Simulation summary

We ran HSE06 on an Al dopant on a Si site next to F in an interstitial position in 4H-silicon carbide (space group P6₃mc) (4H polytype, charge -1, spin 1/2, on the hexagonal site of Si, about C1 symmetry, nucleus: Al with 1 F at 1.77 Å and 3 C at 1.94 to 1.99 Å, part of the defect, 2.44 Å from the atom with the most spin) (remark: this charge is never the stable one; the isotropic part lacks core polarization) and found that its smallest-magnitude principal value of the ²⁷Al hyperfine tensor is -3.25 MHz, its ²⁷Al principal hyperfine constant A_ii (middle in magnitude) is -22.7 MHz and its largest-magnitude principal component of A(²⁷Al) is -23.2 MHz. We ran optB88-vdW//rev-vdW-DF2 on the deposition of Ti₅Si₃(s) from 5 Ti(C₆H₆)₂(g) and 6 Si₂Cl₆(g) with release of 10 C₆H₆(g) and 9 SiCl₄(g) (remark: this method missed its lab check, putting depositions too far uphill) and found that its E_elec(products) − E_elec(reactants) is -5.92 eV, its reaction free energy at 200 °C with each gas at 1 bar is -10.73 eV, its reaction free energy at 300 °C with each gas at 1 bar is -11.70 eV and its reaction free energy at 400 °C with each gas at 1 bar is -12.65 eV. When a hydroxyl's O at interstitial H (charge -1; with two electrons trapped on metals) in Ga-Zn-O in the amorphous phase (Ga:Zn at. ratio 1:2) is calculated with LAK ΔSCF on r2SCAN geometries (remark: a learned potential made the glass; some sites may ionize in a larger cell; some sites aren't minima in HSE06; most sites include a lasting rearrangement of the glass; most sites are probably less stable than at charge +1), the O 1s ΔBE spread (1σ over 32 sites) is 0.56 eV. When an In atom (neighbours O at 2.05, 2.08, 2.11, 2.13 and 2.33 Å; nearest metal Ga at 2.99 Å; 3.94 Å from the defect) at interstitial H (charge +1; as a hydroxyl; nearest metals In at 2.4 Å, In at 2.6 Å, In at 2.6 Å, In at 2.8 Å and In at 2.9 Å) in In-Ga-O in the amorphous phase (In:Ga at. ratio 3:1) is calculated with LAK ΔSCF on r2SCAN geometries (remark: not checked against measurements; a learned potential made the glass; without the cell's charged background, about 0.2 eV higher per unit of positive charge), the ΔE_B(In 3d) with respect to the pristine-film In average is 0.45 eV.